Computed values

According to r²SCAN, AuCu₂ in No. 139 has a plasma frequency of 8.32 eV, a rms Fermi velocity of 11.3 ×10⁵ m/s, a resistivity times mean free path of 8.10 ×10⁻¹⁶ Ω m², a lowest plasma frequency of 8.13 eV, a highest plasma frequency of 8.69 eV and a resistivity times mean free path along best axis of 7.57 ×10⁻¹⁶ Ω m².

At the r²SCAN level, InScO in No. 166 shows a plasma frequency of 4.58 eV, a rms Fermi velocity of 5.69 ×10⁵ m/s, a resistivity times mean free path of 17.5 ×10⁻¹⁶ Ω m², a lowest plasma frequency of 1.60 eV, a highest plasma frequency of 5.50 eV and a resistivity times mean free path along best axis of 13.3 ×10⁻¹⁶ Ω m².

At the r2SCAN+rVV10 level, C₁₀H₁₂CuN₄O₆S₂ in No. 2 shows a nearest neighbours (C–S) of 1.72 Å and a nearest neighbours (Cu–O) of 1.93 Å.

At the r²SCAN level, Ba3SrPt8 in R3m shows a states at the Fermi level per eV per atom of its element (Ba 5d) of 0.30, a states at the Fermi level per eV per atom of its element (Sr 4d) of 0.19 and a states at the Fermi level per eV per atom of its element (Pt 5d) of 0.46.

At the r²SCAN level, Na₄CmO₄ in No. 12 shows a sizes of spin moments (with spin-orbit coupling, Cm) of 5.33 μB.

At the r²SCAN level, ZnZrHf in No. 107 shows a resistivity times mean free path along worst axis of 22.6 ×10⁻¹⁶ Ω m².

At the r²SCAN level, Rh₆BaGe₄ in No. 187 shows a nearest neighbours (Rh–Ge) of 2.51 Å and a nearest neighbours (Ba–Ge) of 3.21 Å.

At the r2SCAN+rVV10 level, LaI2Cl in Cmcm shows a hole mass (along c) of 0.87 m_e, a hole mass (along a) of 3.4 m_e and a hole mass (along b) of 4.6 m_e.

According to r2SCAN+rVV10, BiGaIn in No. 107 has an electrons per atom (filled shells, In 5s) of 1.4, a band centre from the Fermi level (filled shells, In 5s) of -4.43 eV, an electrons per atom (filled shells, In 5p) of 1.6, a band centre from the Fermi level (filled shells, In 5p) of -3.99 eV, an electrons per atom (filled shells, Ga 4s) of 1.5 and a band centre from the Fermi level (filled shells, Ga 4s) of -5.09 eV.

At the r²SCAN level, UPa₂Li₃Se₆ in No. 12 shows a volume of 23.8 Å³/atom.

At the r2SCAN+U+rVV10 level, C₄H₁₄N₂O₁₀Te₂V₂ in No. 14 shows an energy above hull of 175 meV/atom, a density of 3.09 g/cm³ and a formation energy with spin-orbit coupling of -0.902 eV/atom.

At the r2SCAN+rVV10 level, RbCu₂(CN)₃·H₂O in No. 14 shows a mean electron effective mass of 1.50 m_e.

According to r2SCAN+U+rVV10, RbVBrCl4 in C2/m has a nearest neighbours (V–Cl) of 2.17 Å, a nearest neighbours (V–Br) of 2.52 Å and a nearest neighbours (Rb–Cl) of 3.26 Å.

According to r²SCAN, Sn₂IrRhSr in No. 129 has a formation energy of -0.59 eV/atom.

At the r²SCAN level, Ta₉O₂₅P in No. 82 shows a formation energy of -3.04 eV/atom.

According to r²SCAN, ZnCm₂TiO₆ in No. 14 has a volume of 12.0 Å³/atom.